First-principles data

YPdAl₄ in Cmcm
functional: r2SCAN meta-GGA
plasma frequency: 4.29 eV
rms Fermi velocity: 6.40 ×10⁵ m/s
resistivity times mean free path: 18.3 ×10⁻¹⁶ Ω m²
lowest plasma frequency: 2.87 eV
highest plasma frequency: 5.22 eV
resistivity times mean free path along best axis: 12.8 ×10⁻¹⁶ Ω m²

BaC6 in P63/mmc
functional: r2SCAN meta-GGA
plasma frequency: 5.74 eV
rms Fermi velocity: 8.45 ×10⁵ m/s
resistivity times mean free path: 13.0 ×10⁻¹⁶ Ω m²
lowest plasma frequency: 3.14 eV
highest plasma frequency: 6.68 eV
resistivity times mean free path along best axis: 9.72 ×10⁻¹⁶ Ω m²